Calculated properties

At the HSE06 ΔSCF level, an In atom (bonded to 1 N at 2.12 Å and 5 O at 2.13 to 2.31 Å; bonded to the added N; 1.8 Å into the amorphous InGaZnO4 from the interface) at N on O's site with added H (charge 0; 0.6 Å into the amorphous InGaZnO4 from the interface) in a stack of amorphous InGaZnO<sub>4</sub> with an amorphous SiO<sub>2</sub> overlayer (model #2) (remark: atoms' shifts narrowly missed their lab check; one small model of the interface) shows a ΔBE(In 3d) vs. the interior mean of defect-free amorphous InGaZnO<sub>4</sub> of -0.03 eV. According to r²SCAN+rVV10, a free-standing (001) film of 6 cation layers cut from polar orthorhombic (Pca21) Hf0.5Zr0.5O2 (polar axis c, Hf and Zr in alternate planes, with 2 × (O added as a peroxide) on each face per 26 Å² cell, faces named by its polarization as cut) (remark: not checked against measurements; the film left that phase as it relaxed, and what it became depends on the search) has an average metal–oxygen bond distance for O bonded to 3 cations at the negatively poled surface of 2.06 Å, a mean Bader charge q<sub>B</sub> of oxygen with 3 cation neighbours at the negatively polarised face of -1.29 e, an average metal–oxygen bond distance for O bonded to 4 cations at the negatively poled surface of 2.23 Å, a mean Bader charge q<sub>B</sub> of oxygen with 4 cation neighbours at the negatively polarised face of -1.36 e, a mean bond length of peroxide O bound to 1 cation (at the polarization's negative face) of 2.01 Å and a mean Bader charge of peroxide O bound to 1 cation (at the polarization's negative face) of -0.51 e. According to r²SCAN+rVV10, the 180° domain wall on the (100) plane in tetragonal BaTiO<sub>3</sub> (equibiaxial strain of -0.5% transverse to the polar axis) (remark: this method missed its lab check) has a wall thickness 2ξ for a tanh profile of 2.2 Å. At the DD-r²SCAN level, P on Si's site in alpha-quartz SiO2 (P3221) (net spin 1 μB at charge 0 and 0 μB at charge -1, in a metastable form at charge -1) (remark: one charge is never the lowest (negative U); such values missed their lab check) shows a full width at half maximum of the emission band at 0 K for hole capture at charge -1 of 0.79 eV. According to harmonic transition-state theory on r²SCAN+rVV10//rev-vdW-DF2, CH<sub>3</sub>CCCCH<sub>2</sub>* + O* -> CH<sub>3</sub>CCCCH* + OH* on Mo (110) (remark: the same calculation in rev-vdW-DF2 missed its lab check on barriers) has a base-10 logarithm of the per-site forward rate constant in s⁻¹ at 200 °C and unit coverages of 1.6, a base-10 logarithm of the per-site forward rate constant in s⁻¹ at 300 °C and unit coverages of 3.6, a base-10 logarithm of the per-site forward rate constant in s⁻¹ at 400 °C and unit coverages of 5.0 and a lg(k<sub>rev</sub>/s⁻¹) at 300 °C, site-normalised, unit coverages of 6.4. According to r²SCAN+rVV10, the reaction Sc(CH3)2* + F* + Al(CH3)3(g) → Sc(CH3)3* + AlF(CH3)2(g) at a top Sc atom (originally bonded to 5 F) on 5-coordinated surface site of ScF<sub>3</sub> (100) (periodic surface cell, 1.62 nm² in area) (remark: not checked against measurements) has a ΔE of ligand uptake of 0.64 eV. At the harmonic transition-state theory on RPBE//rev-vdW-DF2 level, the reaction Ti(CH3CH(CH3)O)(NH3)* → Ti(CH3CH(CH3)OH)(NH2)* on N/Ti-terminated TiN(100) (remark: a reactant or product has no intact minimum) shows a log10 k<sub>fwd</sub> (s⁻¹) at 200 °C of 1.8, a log10 k<sub>fwd</sub> (s⁻¹) at 300 °C of 3.6 and a log10 k<sub>fwd</sub> (s⁻¹) at 400 °C of 4.9. According to B3LYP-D4/C-PCM with no outer waters, aqueous [SnCl6]²⁻ (octahedral, singlet) has a ZPE correction of 15.9 kJ/mol, a harmonic Sn–ligand symmetric stretching frequency of 277 cm-1 and a coordination number of Sn of 6. At the LAK with a full core hole on r²SCAN geometries level, an O atom (neighbours In at 2.02 Å (which has 5 O), In at 2.05 Å (5 O), In at 2.17 Å (5 O); 2.24 Å from the defect) at an O vacancy (charge +2; the missing O was bonded to 3 In; nearest metals In at 2.3 Å, In at 2.6 Å, In at 2.7 Å, Ga at 2.8 Å and Ga at 3.1 Å) in amorphous InGaZnO<sub>4</sub> quenched at 3 K/ps (remark: such values missed their lab check; a learned potential made the glass) shows a shift in the O K-edge absorption threshold with respect to the same atom without the defect of -0.13 eV and a defect-induced shift of the same atom's O K-edge absorption centroid of -0.16 eV. At the r²SCAN level, an O atom (bonded to 1 In, 1 Ga and 2 Zn; 3.83 Å from the defect) at interstitial H (charge +1; as a hydroxyl; nearest metals Ga at 2.3 Å, Zn at 2.4 Å, Ga at 2.7 Å, Zn at 2.9 Å and Ga at 3.6 Å) in amorphous oxide with a metal composition of In:Ga:Zn = 1:1:2 (remark: such values missed their lab check; a learned potential made the glass; the sign means little, as η is near 1) shows a C_Q (e²qQ/h) of ¹⁷O of -1.79 MHz and a quadrupole asymmetry parameter η of 0.92. According to r²SCAN+rVV10 with HSE06 band edges, the B<sub>i</sub> defect in cristobalite-like germanium(IV) selenide (I-42d) (best-case growth conditions for incorporation, μ_B = -0.11 eV with the elemental standard state as zero) (remark: a lower state may be missing; an unsure finite-size correction; not checked against measurements) has a defect formation energy ΔH<sub>D</sub>,q (q = +3, E<sub>F</sub> = E<sub>V</sub>) of 0.47 eV. At the optB88-vdW//rev-vdW-DF2 level, the reaction CuCl* → Cu* + Cl* on Al-terminated θ-CuAl2(001) precovered with 2.7 Al per nm² (slab area 1.46 × 10⁻¹⁴ cm² per cell) (remark: the same calculation in rev-vdW-DF2 missed its lab check on clean surfaces' barriers; the saddle has no imaginary mode on a rigid slab) shows an E<sub>TS</sub> − E(separately adsorbed products) of 0.37 eV and an apparent activation energy relative to the gas-phase reactant of -3.82 eV.